Calculated properties

Task: estimate the r2SCAN+rVV10 on rev-vdW-DF2 geometries result for an ordered monolayer of the phosphonic acid C18H39O3P (R-PO(OH)2 → RPO3* + H2, R = octadecyl) on bare TiN(100) (remark: this kind of calculation missed its lab check; at one density or more, includes a rearrangement of the surface).
Answer: grafting density giving the lowest per-molecule energy (of 3.2, 3.74 and 4.48) 3.20 molecules/nm²